crystal & symmetry & system & functional & remark & result \\
\hline
clean p(2×2)-reconstructed Ge(100) surface with asymmetric dimers & - & band of the C-H stretch of CH2 bonded to C and N (the higher in wavenumber of 2 such; one mode per cell) at the reacting site after the step Hf(NEtMe)4 → Hf(NEtMe)3* + NEtMe*, in-plane cell area of 1.3 nm² & rev-vdW-DF2 & the product may have lower forms & mean length of the stretching bonds 1.107 Å \\
Si–N bond cleavage by H$_3$PO$_4$ together with H$_3$O⁺ in the silicon nitride cluster model Si(OH)$_3$-N(SiH$_3$)$_2$ in aqueous solution & - & associative route in 1 M pre-associated etchant with 3 extra explicit solvent waters & LC-ωPBE-D3(BJ)/SMD//B3LYP-D4 & this method missed its lab check; ωB97M-V's Si-N barriers are far below those from measured etch rates & Gibbs energy barrier at 25 °C (largest rise from the reactants or any minimum reached first) 61.6 kJ/mol; log10 of the Eyring rate per bond in s⁻¹ (25 °C, 1 mol/L of preassociated etchant) 2.0 \\
gallium phosphide GaP & F-43m, #216 & interstitial Cu at the P core of the 30° Shockley partial, Burgers vector 1/6⟨112⟩, line along ⟨110⟩, glide plane (111), core structure: glide set, with its core atoms paired along the line, one defect per 15.4 Å of line & HSE06 on r2SCAN geometries & the same calculation in r2SCAN missed its lab check in Si; includes the potential of a charged line, which depends on the cell & binding energy to the dislocation (positive if they attract, Fermi level 0.36 eV above the valence band) 0.03 eV; binding energy to the dislocation (positive if they attract, Fermi level 1.34 eV above the valence band) 1.83 eV \\
interstitial H near the interface of SiO2 on Si0.5Ge0.5(001) strained to Si & - & 1.1 Å into the amorphous SiO2 from interface 2, bonded to 2 Si at charge +1, bonded to 1 Si at charge -1, Fermi level at the VBM of Si0.5Ge0.5, against H2 molecules & DFT-r2SCAN & one site in one model; its rebonding leaves an atom further out short of a bond; its depth differs with its charge; not checked against measurements & formation energy (charge -1) 1.13 eV \\
CuAu-ordered Ga$_{0.5}$Al$_{0.5}$As & P-4m2, #115 & Ce$_{Al}$, alloy with an ordered atomic arrangement & G0W0@r2SCAN + r2SCAN relaxation energies & less sure for a partly filled d or f shell; a doubtful quasiparticle; not converged with the cell's size; not checked against measurements & transition level above valence band (+1/0) 0.46 eV \\
amorphous InZnO_x (In/Zn = 1/3) & - & O atom (bonded to 4 Zn; 3.68 Å from the defect) at interstitial H (charge -1; as a hydroxyl; nearest metals Zn at 2.4 Å, Zn at 2.9 Å, In at 2.9 Å, Zn at 2.9 Å and In at 3.0 Å) & DFT-r2SCAN & such values missed their lab check; a learned potential made the glass; it may ionize in a larger cell; metals trap two of the electrons, and in HSE06 such forms are almost never as stable as charge +1; includes a lasting rearrangement of the glass & quadrupole coupling C_Q of ¹⁷O 2.69 MHz; field-gradient asymmetry η 0.68 \\
clean GaAs(110) & - & reaction PH3(g) → PH2* + H* (dissociative adsorption; PH2 goes to the Ga atom and H to the P atom) at two bonded surface atoms (bare Ga and bare P), 1.35 nm² cell & r2SCAN+rVV10 & this method missed its lab check on barriers & activation barrier (from the adsorbed state) 1.20 eV; transition-state energy (relative to the separated reactants) 0.36 eV; reverse barrier 1.26 eV \\
bare Pd(111) & - & Cl atom (in ClSi; bonded to Si) of reacted Si2Cl6 (split into Cl3Si (on Pd), 2 × Cl (on Pd) and ClSi (on Pd)), coverage 0.95 per nm² & r2SCAN ΔSCF on r2SCAN+rVV10 geometries & not checked against measurements; other products may be lower & core-level Cl 2p3/2 binding-energy shift (relative to Cl bonded to Si in gaseous Si2Cl6, after adding the adsorbate-free surface's work function) -2.10 eV; initial-state part of the Cl 2p3/2 shift (relative to Cl bonded to Si in gaseous Si2Cl6, after adding the adsorbate-free surface's work function) 0.22 eV; final-state (screening) part of the Cl 2p3/2 shift (relative to Cl bonded to Si in gaseous Si2Cl6, after adding the adsorbate-free surface's work function) -2.32 eV \\
a single Nb adatom on W(100) & - & - & transition-state theory on RPBE with r2SCAN+rVV10's prefactor & the same calculation in r2SCAN+rVV10 missed its lab check on barriers; the prefactor is assumed, and may be tenfold off & rate per path of exchange with a surface atom (25 °C) 8.3e-23 s⁻¹; rate per path of exchange with a surface atom (100 °C) 7.7e-16 s⁻¹; rate per path of exchange with a surface atom (250 °C) 6.8e-08 s⁻¹; rate per path of exchange with a surface atom (400 °C) 0.0017 s⁻¹ \\
niobium nitride Nb$_2$N & P-31m, #162 & Zr$_{Nb}$, rich limits from the elemental reference phases or the onset of spontaneous vacancy formation, neglecting secondary compound phases & DFT-r2SCAN & not checked against measurements & solution energy (Nb-rich, Zr from bulk Zr) -0.57 eV; solution energy (N-rich, Zr from bulk Zr) -2.15 eV \\
zinc blende GaN with Li on 16.7% of the cation sites and Ta on 16.7% of the cation sites & - & stress-free, one quasi-random Ga32Li8Ta8N48 cell & DFT-PBEsol & not checked against measurements & energy relative to the wurtzite phase -23.6 meV per formula unit \\
α-cristobalite SiO$_2$(101) surface with 2.4 trimethylsiloxy groups/nm² and 2.4 OH/nm² & - & etch step (*O)Si(CH3)3 + HF(g) + MeOH(g) → (*O)SiF(CH3)2 + CH3OH(g) + CH4(g) (HF replacing CH3, with MeOH as the proton's relay), surface area of 1.63 nm² per cell & r2SCAN+rVV10 & not checked against measurements; a better way to the gas may need less & desorption energy of both gaseous products 0.95 eV \\
reaction of SiF$_4$ with PH$_3$ to form PH$_2$SiF$_3$ and HF in the gas phase & - & - & transition-state theory with Eckart tunneling on ωB97M-V//ωB97X-D3(BJ) & this method missed its lab check on rates & log10 of the reaction probability per collision (100 °C, high-pressure limit) -36.6; log10 of the reaction probability per collision (200 °C, high-pressure limit) -29.7; log10 of the reaction probability per collision (300 °C, high-pressure limit) -25.1; log10 of the reaction probability per collision (400 °C, high-pressure limit) -21.8 \\
adsorbed cyclo-CH(CH$_3$)CH$_2$CH$_2$CH$_2$CH$_2$ on the (100) surface of rhodium & - & - & r2SCAN+rVV10//rev-vdW-DF2 & the same calculation in rev-vdW-DF2 missed its lab check & adsorption energy (negative if bound) -0.98 eV; formation energy (against CH4(g) and H2(g)) 3.57 eV \\
Si–N bond cleavage by H$_3$PO$_4$ together with H$_3$O⁺ in the silicon nitride cluster model Si(NH$_2$)F$_2$-N(SiH$_3$)$_2$ in aqueous solution & - & associative route in 1 M pre-associated etchant with 3 extra explicit solvent waters & ωB97M-V/SMD//B3LYP-D4 & this method missed its lab check; no saddle was found, so a constrained structure stands in for it & Gibbs energy of the first transition state relative to the separated reactants (Si-O forms, 25 °C) 13.0 kJ/mol \\
zincblende AlP & F-43m, #216 & Pb$_{Al}$, atoms exchanged with reservoirs of the pure elements & rev-vdW-DF2 with HSE06 band edges & not checked against measurements & formation energy with Fermi level in mid gap 2.32 eV; most stable charge with Fermi level in mid gap 1 e \\
diamond cubic Si & Fd-3m & Au on Si's site next to interstitial Mn, charge 0, spin 2, about Cs symmetry, nucleus: Si with 4 Si at 2.35 to 2.42 Å and 1 Mn at 2.77 Å, 2.77 Å from the atom with the most spin & r2SCAN on HSE06 geometries & sensitive to the k-mesh & net spin on the atom (in its Voronoi cell) 0.030 electrons \\
beta-Ga2O3 & C2/m & Li on Ga's site next to Zn on Ga's site, charge 0, spin 1/2, on the Ga site with 4 O at a mean 1.84 Å and the Ga site with 4 O at a mean 1.84 Å, about C1 symmetry & DD-PBE0 on HSE06 geometries & - & net spin on all the Ga atoms -0.02 electrons; net spin on all the Li atoms 0.00 electrons; net spin on all the O atoms 1.02 electrons; net spin on all the Zn atoms 0.00 electrons \\
clean (110) surface of GaAs & - & Al atom (in C2H6Al; bonded to 2 C, and to 2 As of the surface) of the adsorbed product of the step AlMe3 → AlMe2* + Me*, coverage = 0.74/nm2 & PBEsol ΔSCF on r2SCAN+rVV10 geometries & not checked against measurements; the product may have lower forms & core-level Al 2p3/2 binding-energy shift (relative to Al bonded to 3 C in gaseous AlMe3) -1.42 eV \\
uncovered Au(111) surface & - & etch step HCl(g) → Cl (on 3 Au) + H (on 1 Au) (HCl breaking its H-Cl bond), surface area of 1.16 nm² per cell & transition-state theory on r2SCAN+rVV10 & not checked against measurements & log10 of the rate of crossing the barrier in s⁻¹ (from the gas at 1 Torr, per free site, 25 °C) -1.5; log10 of the rate of crossing the barrier in s⁻¹ (from the gas at 1 Torr, per free site, 250 °C) 0.6; log10 of the rate of crossing the barrier in s⁻¹ (from the gas at 1 Torr, per free site, 600 °C) 1.8; log10 of the rate constant of crossing the barrier in s⁻¹ (from the adsorbed state, 25 °C) 3.2; log10 of the rate constant of crossing the barrier in s⁻¹ (from the adsorbed state, 250 °C) 6.8; log10 of the rate constant of crossing the barrier in s⁻¹ (from the adsorbed state, 600 °C) 8.8 \\
Cl/InP(110) with 5.4 Cl atoms nm⁻² adsorbed on the originally clean surface & - & removal of one surface atom as InCl3(g), surface area of 1.47 nm² per cell & r2SCAN+rVV10 & not checked against measurements; a rebuilt layer, which a real surface needn't reach; an upper bound & removal energy (at the easiest site found, with any ligands taken from the surface) 4.10 eV \\
amorphous InGaZnO$_4$ slab bearing 6.9 OH per square nanometer of surface & - & band of the O-H stretch of hydrogen-bonded OH bonded to In and Zn (one mode per cell) at the reacting site before the step O-H* + O-SiH2(NHtBu)* → (O)2SiH2* + tBuNH2 (earlier: SiH2(NHtBu)2 binds at O-H and loses NHtBu as tBuNH2), in-plane cell area of 1.2 nm² & r2SCAN+rVV10 & such values missed their lab check in r2SCAN+rVV10; one small patch, and a learned potential made the glass; rough for a hydrogen-bonded group & anharmonic wavenumber (Morse estimate) 3449 cm-1 \\
a single Pd adatom on monolayer 1T-HfS2 & - & - & rev-vdW-DF2 & the same calculation in r2SCAN+rVV10 missed its lab check on barriers & hopping diffusion barrier in the easiest direction 0.656 eV \\
amorphous In-Ga-Zn-O (In:Ga:Zn = 1:3:2) & - & O atom (bonded to 2 Ga and 1 Zn; 2.64 Å from the defect) at an O vacancy (charge +2; the missing O was bonded to 3 Ga and 1 Zn; nearest metals Ga at 2.1 Å, Ga at 2.3 Å, Ga at 2.3 Å, Zn at 2.4 Å and Ga at 3.0 Å) & HSE06 on r2SCAN geometries & such values missed their lab check; a learned potential made the glass & quadrupole coupling C_Q of ¹⁷O 5.26 MHz \\
zincblende Zn$_{0.67}$Mg$_{0.33}$O with 8.33% Al and 4.17% charge-compensating vacancies on the cation sublattice & - & unstressed, disorder represented by a single Zn$_{26}$Mg$_{16}$Al$_4$O$_{48}$ quasirandom cell & r2SCAN+rVV10 & - & mean Bader charge of Zn 1.27 e; mean Bader charge of Mg 1.73 e; mean Bader charge of Al 2.56 e; mean Bader charge of O -1.48 e \\
Pt & Fm-3m, #225 & A step (close-packed, with a square microfacet) on the (111) surface, vicinal model: unreconstructed (223), single-height steps, terrace width = 11.2 Å & r2SCAN+rVV10 on rescaled PBEsol geometries & such dipoles came out smaller than the few measured ones & step dipole moment per period (positive if it lowers the work function) 0.087 D \\
bare Mo(110) facet & - & reaction Mo(CO)6 → Mo(CO)5* + CO* (dissociative adsorption), A = 1.12 nm² per surface cell & rev-vdW-DF2//r2SCAN+rVV10 & r2SCAN+rVV10 missed its lab check on barriers; a higher saddle may lie on the way; the saddle covers only a later part of the step; the saddle covers only part of the step & reverse barrier 0.37 eV \\
tetragonal SrTiO$_3$ & - & W$_{Ti}$, +1 charge state, S = 1/2, symmetry close to C1 & r2SCAN on HSE06 geometries & some of the distortion may be the host's own & net spin on all the O atoms 0.10 electrons; net spin on all the Sr atoms 0.02 electrons; net spin on all the Ti atoms 0.58 electrons; net spin on all the W atoms 0.30 electrons \\
thermal atomic layer deposition of copper on Cu(111) from Cu(hfac)(cod) and H$_2$O$_2$, dosed in that order & - & doses: 10 Pa for 2 s then 100 Pa for 10 s, with 5 s purges, cod: 1,5-cyclooctadiene, hfac: hexafluoroacetylacetonate & a mean-field microkinetic model on rev-vdW-DF2 (worse than guessing on published processes) & this model missed its lab check; the precursor already loosens a ligand as it lands; the model has no sink for the precursor's carbon, so any that stays limits growth; no sign that the precursor is stable; saturation is unsure, as dense layers rebuild the surface; rests on which adsorbates are assumed to crowd each other; the precursor may go on decomposing, so the real window may end far lower; the film may be impure & highest temperature of the ALD window (scanned from 50 to 400 °C) 400 °C \\
interfacial oxygen interstitial in coincidence-matched CoSi$_2$(111)/3C-SiC(111) with Si termination on both slabs & - & areal solute density 1/1.10 nm⁻², commensurate 9:13 surface cells, θ = 13.9°, ε(SiC) = 1.5%, 1.5% & RPBE & not checked against measurements; an idealized interface, with no sites tried inside the SiC & segregation energy from an interstitial site in bulk CoSi2 (negative if bound) (most stable site) -1.96 eV \\
Ar at the coincidence-site-lattice (CSL) interface of Cu(111) and trigonal Ta$_2$N(0001) with Ta termination & - & areal solute density 1/0.72 nm⁻², commensurate 13:9 surface cells, θ = 13.9°, ε(Ta$_2$N) = -1.2%, -1.2% & RPBE & the same calculation in r2SCAN missed its lab check; an idealized interface, with no sites tried inside the Ta2N; the conductor would break within itself first & Rice-Wang change in the work of separation per solute atom (negative if embrittling) (solute on the Cu fracture surface) -5.24 eV \\
bare bixbyite Y2O3(111) & - & Cl atom (in Cl3Hf; bonded to Hf, and to Y of the surface; one of 2 alike) of reacted HfCl4 (split into Cl3Hf (on O and Y) and Cl (on Y)), coverage 0.52 per nm² & HSE06 ΔSCF on r2SCAN+rVV10 geometries & not checked against measurements; other products may be lower & core-level Cl 2p3/2 binding-energy shift (relative to Cl bonded to Hf in gaseous HfCl4) -3.27 eV \\